Simulation summary

Calculations on Ru$_3$Cu$_4$Al$_3$ [Pm] with PET-MAD-S 1.6 (machine-learned potential) yield an enthalpy of formation of -0.20 eV per atom.